First-principles data

Crystal; Case; Theory; Remark; Result
Si(100)-(2×1), with one Cl on each dimer atom; one impact of a neutral 50 eV Xe atom, incident along the normal, aimed at a point 0.1 Å from the highest Si atom, on a line that passes 0.75 Å from Cl 1.9 Å above the top and 0.10 Å from Si at the top, slab at 0 K; r²SCAN molecular dynamics; one trajectory, not a mean; "kinetic energy of the atoms that stay (at the run's end, after 828 fs) 7.31 eV; gain in potential energy (at the run's end, after 828 fs) 14.65 eV; energy carried off by the damping that stands for the surrounding solid (at the run's end, after 828 fs) 26.21 eV"
pristine copper (111) surface; one impact of a neutral 25 eV Kr atom, launched straight down at a 0 K slab, toward a spot 0.1 Å from the highest Cu atom, on a line 0.10 Å from a top Cu and 1.36 Å from another Cu 2.1 Å below the top; r²SCAN molecular dynamics; one trajectory, not a mean; "kinetic energy of the atoms that stay (at the run's end, after 602 fs) 2.99 eV; gain in potential energy (at the run's end, after 602 fs) 5.79 eV; energy carried off by the damping that stands for the surrounding solid (at the run's end, after 602 fs) 15.50 eV"
(0001) surface of β-Si3N4 bearing 6.0 F and 6.0 NH per nm²; one impact of a neutral 25 eV Ar atom, incidence normal to the surface, impact site 0.1 Å from the uppermost Si atom, passing 0.93 Å from F sitting 1.1 Å above the top and 0.10 Å from Si sitting 0.1 Å below the top, target at 0 K; r²SCAN molecular dynamics; one trajectory, not a mean; "kinetic energy of the atoms that stay (at the run's end, after 269 fs) 4.94 eV; gain in potential energy (at the run's end, after 269 fs) 5.86 eV; energy carried off by the damping that stands for the surrounding solid (at the run's end, after 269 fs) 11.74 eV"